Computed values

clean (100)-oriented TiN surface, reaction MoCl5 → MoCl4* + Cl* at a full inhibitor layer of acetylacetone (enol) (bound by Hacac → C5H7O2* + ½ H2; 3.4 per nm²), in-plane cell area 1.78 nm², pressure of the gas 10 Pa / transition-state theory on optB88-vdW//r2SCAN+rVV10 (remark: not checked against measurements; a product has no bond to the surface, and might desorb; each molecule is taken to wait as the bound ion; the adsorbed precursor is ionized, so this holds only at about one per cell; the product can fall back, so it assumes a further step that takes 1 s; with estimated vibrations) / log10 of the net rate per site in s⁻¹, ignoring competing reactions (250 °C): -5.3 / log10 of the net rate per site in s⁻¹, ignoring competing reactions (400 °C): -4.5 / log10 of the net rate per site in s⁻¹, ignoring competing reactions (550 °C): -4.7
Si36N22C28H54 model of a-SiCN:H at 39 at% H, reaction Si-CH3 + H2 → Si-H + CH4 of one molecule with one Si-CH3 bond, one bond selected for low ETS, r = 1.86 Å, θ(Si–C–X) = 109°/112°/113°, nearest neighbors of attacked Si: 3 N and 1 C, of leaving C: 3 H and 1 Si / r2SCAN on r2SCAN+rVV10 geometries (remark: the same calculation in r2SCAN+rVV10 missed its lab check on reaction energies; the glass is a bond-switching model) / reaction energy (from the free gas and the empty glass, with the by-product removed to the gas, negative if favourable): -0.24 eV
reduced-density amorphous InGaZnO4 (ρ = 5.24 g cm⁻³), Ga atom (bonded to 4 O; 3.79 Å from the defect) at interstitial H (charge -1; as a hydroxyl; nearest metals Zn at 2.7 Å, In at 2.7 Å, Ga at 3.0 Å, Ga at 3.1 Å and In at 3.2 Å) / DFT-r2SCAN (remark: not checked against measurements; a learned potential made the glass; metals trap two of the electrons, and in HSE06 such forms are almost never as stable as charge +1; includes a lasting rearrangement of the glass; without the cell's charged background, about 0.2 eV higher per unit of positive charge; with the core hole its sign may differ) / initial-state Ga 1s binding-energy shift (relative to its element's mean in the defect-free film): -0.25 eV / initial-state Ga 1s binding-energy shift (relative to the same atom without the defect): -0.16 eV
gas-phase dissociation Ir(iPr-amd)(CO)2⁺ → Ir(iPr-amd)(CO) + CO⁺, iPr-amd: N,N'-diisopropylacetamidinato / ωB97M-V//ωB97X-D3(BJ) (remark: not checked against measurements) / dissociation energy at 0 K: 9.80 eV
W (tungsten) [Im-3m, #229], substitutional vanadium atom / DFT-PBEsol (remark: this method missed its lab check) / relaxation volume: -2.6 Å³ / slope of the formation energy with tensile biaxial strain in the (110) plane: 61 meV/% / slope of the formation energy with tensile strain under uniaxial stress along [100]: 24 meV/%
(100)-oriented FCC Rh surface with one O atom adsorbed at the same site in every primitive surface cell, primitive surface mesh / DFT-r2SCAN (remark: the layer's order was imposed) / mean Rh-O bond length between added atoms and the substrate: 1.88 Å
Si(111) with each surface Si atom capped by one hydrogen atom, reaction Si-H* + SiH3(NiPr2) → Si-SiH3* + HNiPr2 (ligand exchange on a hydrogen-ended surface), 1.15 nm² surface cell / RPBE//r2SCAN+rVV10 (remark: not checked against measurements; a lower path may exist) / activation barrier (from the adsorbed state): 1.30 eV / transition-state energy (relative to the separated reactants): 1.65 eV / reverse barrier (from the adsorbed products): 1.35 eV / overall barrier (largest rise from any state to a later one, desorption included): 1.66 eV
dissociation step *SiI(CH3)3 → *SiI(CH3)2 + *CH3 on the (110) facet of Mo / harmonic transition-state theory on RPBE//rev-vdW-DF2 (remark: the path may rise further; only an estimate, as no saddle converged; further bonds break past the saddle) / log10 of the forward rate constant in s⁻¹ (200 °C): 1.3 / log10 of the forward rate constant in s⁻¹ (300 °C): 3.4 / log10 of the forward rate constant in s⁻¹ (400 °C): 4.9 / log10 of the reaction probability per collision from the gas (300 °C): -12.1
pristine copper (111) substrate, Cl atom (bonded to 3 Cu of the surface) of reacted SiCl4 (split into Cl3Si (on Cu) and Cl (on Cu)), θ = 1.14 nm⁻² / r2SCAN ΔSCF on r2SCAN+rVV10 geometries (remark: its lab check passed, but had no case like this; other products may be lower) / core-level Cl 2p3/2 binding energy (from the Fermi level, calibrated to one measured line): 198.32 eV
α-cristobalite SiO2(101) surface with 4.9 single silanols/nm², etch step (*O)3Si(CH3) + H2O(g) → (*O)2Si(CH3)(OH) + *OH (H2O breaking the Si-O back bond), 1.63 nm² supercell / r2SCAN+rVV10 / Si-O distance at the transition state (a bond that the reaction forms): 1.90 Å / O-H distance at the transition state (a bond that the reaction forms): 1.21 Å / O-H distance at the transition state (a bond that the reaction breaks): 1.20 Å / Si-O distance at the transition state (a bond that the reaction breaks): 2.00 Å / lower bound on the transition state's imaginary frequency: 748 cm-1
the gas-phase reaction In(dmp) → In + dmp, dmp: 3-dimethylaminopropyl / a collision-limit estimate on r2SCAN-D4//PBE0-D3(BJ) (remark: not checked against measurements; spin-orbit coupling is treated only roughly) / log10 of an upper bound on the high-pressure rate constant in s⁻¹ (200 °C): -7.6 / log10 of an upper bound on the high-pressure rate constant in s⁻¹ (300 °C): -3.2 / log10 of an upper bound on the high-pressure rate constant in s⁻¹ (400 °C): -0.2
zinc blende Ge0.5Si0.5 [F-43m, #216], P_i, ordered host, defect in charge state +1 / DFT-r2SCAN (remark: rough, as an atom is too loosely held to be harmonic) / on-site force constant of P (softest direction): 5.2 eV/Å² / on-site force constant of P (intermediate direction): 7.3 eV/Å² / on-site force constant of P (stiffest direction): 7.3 eV/Å²
bare monoclinic WO3(001) / HSE06//r2SCAN+rVV10 (remark: a thin slab's edges, which may be those of its other face) / valence band maximum relative to the vacuum level: -8.99 eV / conduction band minimum relative to the vacuum level: -6.78 eV
amorphous indium gallium zinc oxide with an atomic ratio of In:Ga:Zn = 1:3:2, O atom (bonded to 2 Ga and 1 Zn; 2.79 Å from the defect) at an O vacancy holding two H (charge +2; as one H on metal and a hydroxyl; the missing O was bonded to 2 Ga and 1 Zn; nearest metals Ga at 1.9 Å, Ga at 2.0 Å, Zn at 2.9 Å, Ga at 3.3 Å and Ga at 3.3 Å) / DFT-r2SCAN (remark: not checked against measurements; a learned potential made the glass; without the cell's charged background, about 0.2 eV higher per unit of positive charge; with the core hole its sign may differ) / initial-state O 1s binding-energy shift (relative to its element's mean in the defect-free film): 0.43 eV / initial-state O 1s binding-energy shift (relative to the same atom without the defect): 0.37 eV
GaPtZr [P-62m, #189], DFT-r2SCAN optimised crystal structure / DFT-HSE06 / mean Fermi velocity: 6.92 ×10⁵ m/s
free pair of neutral arsenic and osmium atoms, b = 0 trajectory on the lowest electronic state found, as a function of relative translational energy / scalar-relativistic r2SCAN (remark: not checked against measurements) / distance of closest approach (at 1000 eV): 0.673 Å / distance of closest approach (at 3000 eV): 0.4985 Å